Calculated properties

formula & system & method & remark & ΔG(separated reactants → reactant complex) at 25 °C [kJ mol⁻¹] & ΔG$_{TS1}$ relative to the sum of the isolated reactants (Zn–F bond making, T = 25 °C) [kJ mol⁻¹] & ΔG for forming the first intermediate, with the bond unbroken and a new non-water ligand on the metal, from the separate reactants at 25 °C [kJ mol⁻¹] & free energy of the third transition state (Zn-O bond breaking) with respect to the isolated reactants at 25 °C [kJ mol⁻¹] \\
\hline
aqueous cleavage of the Zn-O bond of Zn(OH)(H2O)2-OSn(OH)3 (a cluster model of an oxide of In, Ga, Zn or Sn, such as IGZO or ITO) by HF with H3O⁺ & pathway with the new ligand coordinating to the metal first, 3 additional explicit waters, preformed etchant complex at 1 mol/L & LC-ωPBE-D3(BJ)/SMD//B3LYP-D4 & this method missed its lab check; includes the metal's uptake of water; the metal may hold too few waters; forms with a further bridge, which can be much lower, were left out & -151.5 & -142.5 & -154.2 & -124.4 \\